{"compound": "AlMoO4", "space_group": "Cmmm, No. 65", "system": "600 K", "method": "r2SCAN+U", "size of cubic forces relative to harmonic forces in per cent for classical thermal motion": 19, "4ph percentage of the scattering rate of heat-carrying modes": 9, "percentage contribution of tunneling to thermal conductivity": 7}
{"compound": "Sr3DyRhO6", "space_group": "R-3c, No. 167", "system": "300 K", "method": "r2SCAN meta-GGA", "size of cubic forces relative to harmonic forces in per cent for classical thermal motion": 15, "4ph percentage of the scattering rate of heat-carrying modes": 5, "percentage contribution of tunneling to thermal conductivity": 8}
{"compound": "Mg2NiF6", "space_group": "P42/mnm", "system": "at 600 K", "method": "r2SCAN+U", "size of cubic forces relative to harmonic forces in per cent for classical thermal motion": 28, "4ph percentage of the scattering rate of heat-carrying modes": 14, "percentage contribution of tunneling to thermal conductivity": 14}
{"compound": "RbMnSb", "space_group": "P4/nmm, No. 129", "system": "300 K", "method": "r2SCAN+rVV10", "size of cubic forces relative to harmonic forces in per cent for classical thermal motion": 24, "4ph percentage of the scattering rate of heat-carrying modes": 10, "percentage contribution of tunneling to thermal conductivity": 2}
{"compound": "In2S3", "space_group": "Cmc21, No. 36", "system": "300 K", "method": "r2SCAN+rVV10", "size of cubic forces relative to harmonic forces in per cent for classical thermal motion": 18, "4ph percentage of the scattering rate of heat-carrying modes": 9, "percentage contribution of tunneling to thermal conductivity": 3}
{"compound": "Ba4TeSeI2", "space_group": "P2/m, No. 10", "system": "300 K", "method": "r2SCAN+rVV10", "size of cubic forces relative to harmonic forces in per cent for classical thermal motion": 22, "4ph percentage of the scattering rate of heat-carrying modes": 17, "percentage contribution of tunneling to thermal conductivity": 3}
{"compound": "Mg2GeO4", "space_group": "Imma, No. 74", "system": "600 K", "method": "r2SCAN meta-GGA", "size of cubic forces relative to harmonic forces in per cent for classical thermal motion": 20, "4ph percentage of the scattering rate of heat-carrying modes": 6, "percentage contribution of tunneling to thermal conductivity": 9}
{"compound": "MnPO4", "space_group": "C2/c, No. 15", "system": "300 K", "method": "r2SCAN+U", "size of cubic forces relative to harmonic forces in per cent for classical thermal motion": 13, "4ph percentage of the scattering rate of heat-carrying modes": 12, "percentage contribution of tunneling to thermal conductivity": 4}
{"compound": "alpha-Sr2V2O7", "system": "300 K", "method": "r2SCAN meta-GGA", "size of cubic forces relative to harmonic forces in per cent for classical thermal motion": 15, "4ph percentage of the scattering rate of heat-carrying modes": 15, "percentage contribution of tunneling to thermal conductivity": 42}
{"compound": "MnInCrS4", "space_group": "Imma, No. 74", "system": "300 K", "method": "r2SCAN meta-GGA", "size of cubic forces relative to harmonic forces in per cent for classical thermal motion": 18, "4ph percentage of the scattering rate of heat-carrying modes": 6, "percentage contribution of tunneling to thermal conductivity": 2}
{"compound": "Ba3MgSi2", "space_group": "Ibam, No. 72", "system": "600 K", "method": "r2SCAN meta-GGA", "size of cubic forces relative to harmonic forces in per cent for classical thermal motion": 29, "4ph percentage of the scattering rate of heat-carrying modes": 15, "percentage contribution of tunneling to thermal conductivity": 18}
{"compound": "Cr3Si-type Mo3Pt", "system": "600 K", "method": "r2SCAN meta-GGA", "size of cubic forces relative to harmonic forces in per cent for classical thermal motion": 20, "4ph percentage of the scattering rate of heat-carrying modes": 8, "percentage contribution of tunneling to thermal conductivity": 9}